DFT results

WMo2VS8 in Pm by r2SCAN+D3(BJ) → volume 17.8 Å³/atom
PbSiP2 in P3m1 by DFT (PBEsol) → formation energy 0.05 eV/atom